RPBE//rev-vdW-DF2 gives the surface reaction CH3C(CH3)NCCH3* → CH3C(CH2)NCCH3* + H* over θ-CuAl2(101) (Al/Cu termination) (remark: not checked against measurements) a reaction energy E_rxn, non-interacting separate adsorbates of 0.30 eV.